Simulation summary

Q: What does PBE+D3(BJ) give for a sheet of Sb4S3Se3 in Pmn21 (1 layer) (remark: doubtful)?
A: The EA is 4.4 eV.

Task: estimate the GGA-PBEsol result for the (100) As2Ga2InP surface in Imm2 (4.0-Å-thick slab).
Answer: surface energy γ 0.5 J m⁻²